First-principles data

2H-WSe$_2$, oxygen-chlorine pair (OSe–ClSe), C_3v-symmetric center with charge +1, 2H host at measured lattice parameters
functional: HSE06
average O–W bond length over 3 bonds to the defect O: 2.051 Å
average Cl–W bond length over 3 bonds to the defect Cl: 2.473 Å